{"formula": "copper molybdenum oxide (Cu₄MoO₅)", "sg": "I-4", "xc": "r²SCAN", "r2SCAN-calculated ε_inf": 7.87}
{"formula": "RaSiO₃", "sg": "P2₁2₁2₁", "xc": "r²SCAN", "r2SCAN-calculated ε_inf": 2.86}